Computed values

When As1 Ba1 Ga1 O1 in P6_3mc (at 600 kelvin) is calculated with DFT-r2SCAN, the median mean free path of heat carriers is 12 nm, the median heat-carrier speed is 2.0 km s⁻¹ and the median lifetime of heat-carrying phonons is 6.1 ps.
We ran DFT-r2SCAN on ordered NiGe0.5Si0.5 in P2_1/m (at 600 kelvin) and found that its median mean free path of heat carriers is 13 nm, its median heat-carrier speed is 3.2 km s⁻¹ and its median lifetime of heat-carrying phonons is 3.3 ps.
When Y5Ge4 in Cmce (at 600 K) is calculated with DFT-r2SCAN, the median mean free path of heat carriers is 6.6 nm, the median heat-carrier speed is 2.6 km s⁻¹ and the median lifetime of heat-carrying phonons is 2.7 ps.
We ran DFT-r2SCAN on Eu1 O6 Sb1 Sn1 in P312 (at 600 kelvin) and found that its median mean free path of heat carriers is 17 nm, its median heat-carrier speed is 2.7 km s⁻¹ and its median lifetime of heat-carrying phonons is 5.8 ps.
We ran DFT-r2SCAN on Ca1 N4 W1 Zn2 in Pmn2_1 (at 600 kelvin) and found that its median mean free path of heat carriers is 38 nm, its median heat-carrier speed is 2.8 km s⁻¹ and its median lifetime of heat-carrying phonons is 11 ps.
When As1 P1 Sb2 Sr6 in P2_1/c (at 300 kelvin) is calculated with r²SCAN+rVV10, the median mean free path of heat carriers is 2.8 nm, the median heat-carrier speed is 1.2 km s⁻¹ and the median lifetime of heat-carrying phonons is 2.7 ps.
When MgFeSiO4 in Pnma (at 600 K) is calculated with r²SCAN+U, the median mean free path of heat carriers is 8.3 nm, the median heat-carrier speed is 3.8 km s⁻¹ and the median lifetime of heat-carrying phonons is 2.1 ps.
When As1 In1 Se1 Zn1 in R3m (at 300 kelvin) is calculated with r²SCAN+rVV10, the median mean free path of heat carriers is 110 nm, the median heat-carrier speed is 2.1 km s⁻¹ and the median lifetime of heat-carrying phonons is 51 ps.
When GaAlN2 in Pmc21 (at 600 K) is calculated with DFT-r2SCAN, the median mean free path of heat carriers is 200 nm, the median heat-carrier speed is 4.7 km s⁻¹ and the median lifetime of heat-carrying phonons is 39 ps.
We ran DFT-r2SCAN on ordered In0.5Ga0.5N in I-42d (at 300 kelvin) and found that its median mean free path of heat carriers is 230 nm, its median heat-carrier speed is 3.4 km s⁻¹ and its median lifetime of heat-carrying phonons is 65 ps.
When Al1 Cr3 Se8 Zn2 in R-3m (at 600 kelvin) is calculated with DFT-r2SCAN, the median mean free path of heat carriers is 52 nm, the median heat-carrier speed is 2.6 km s⁻¹ and the median lifetime of heat-carrying phonons is 16 ps.
We ran DFT-r2SCAN on O11 Se2 V2 in C2/c (at 600 kelvin) and found that its median mean free path of heat carriers is 9.4 nm, its median heat-carrier speed is 2.5 km s⁻¹ and its median lifetime of heat-carrying phonons is 3.4 ps.
We ran DFT-r2SCAN on Be1 P2 in C2/c (at 600 kelvin) and found that its median mean free path of heat carriers is 150 nm, its median heat-carrier speed is 4.7 km s⁻¹ and its median lifetime of heat-carrying phonons is 28 ps.
We ran r²SCAN+rVV10 on As2 Pd3 S8 in P-3m1 (at 300 kelvin) and found that its median mean free path of heat carriers is 47 nm, its median heat-carrier speed is 1.6 km s⁻¹ and its median lifetime of heat-carrying phonons is 25 ps.
We ran DFT-r2SCAN on Hf1 In2 Mg1 O6 in R3 (at 300 kelvin) and found that its median mean free path of heat carriers is 94 nm, its median heat-carrier speed is 3.1 km s⁻¹ and its median lifetime of heat-carrying phonons is 24 ps.
When Al2 S6 Zn3 in R3 (at 300 kelvin) is calculated with DFT-r2SCAN, the median mean free path of heat carriers is 240 nm, the median heat-carrier speed is 2.8 km s⁻¹ and the median lifetime of heat-carrying phonons is 65 ps.
We ran r²SCAN+rVV10 on ordered Hg0.25Zn0.75Se in Pmn2_1 (at 300 kelvin) and found that its median mean free path of heat carriers is 55 nm, its median heat-carrier speed is 1.7 km s⁻¹ and its median lifetime of heat-carrying phonons is 32 ps.
When Ge1 O6 Sr1 W1 in P312 (at 300 kelvin) is calculated with DFT-r2SCAN, the median mean free path of heat carriers is 19 nm, the median heat-carrier speed is 2.6 km s⁻¹ and the median lifetime of heat-carrying phonons is 7.5 ps.
We ran r²SCAN+rVV10 on ordered Sr0.75Ca0.25Te in Cmmm (at 300 kelvin) and found that its median mean free path of heat carriers is 34 nm, its median heat-carrier speed is 1.8 km s⁻¹ and its median lifetime of heat-carrying phonons is 18 ps.
We ran DFT-r2SCAN on Hf2 La2 O5 S2 in I4/mmm (at 600 kelvin) and found that its median mean free path of heat carriers is 27 nm, its median heat-carrier speed is 2.6 km s⁻¹ and its median lifetime of heat-carrying phonons is 9.2 ps.
We ran DFT-r2SCAN on Al3 Cu1 Se5 in P1 (at 300 kelvin) and found that its median mean free path of heat carriers is 150 nm, its median heat-carrier speed is 2.6 km s⁻¹ and its median lifetime of heat-carrying phonons is 55 ps.
When β-NaGaO2 (at 300 kelvin) is calculated with DFT-r2SCAN, the median mean free path of heat carriers is 53 nm, the median heat-carrier speed is 2.9 km s⁻¹ and the median lifetime of heat-carrying phonons is 16 ps.
We ran r²SCAN+U+rVV10 on Mo2O5 in Pmmn (at 300 K) and found that its median mean free path of heat carriers is 34 nm, its median heat-carrier speed is 3.0 km s⁻¹ and its median lifetime of heat-carrying phonons is 9.9 ps.
When As1 Cu1 O4 Tl1 in C2/c (at 300 kelvin) is calculated with DFT-r2SCAN, the median mean free path of heat carriers is 3.4 nm, the median heat-carrier speed is 1.4 km s⁻¹ and the median lifetime of heat-carrying phonons is 4.0 ps.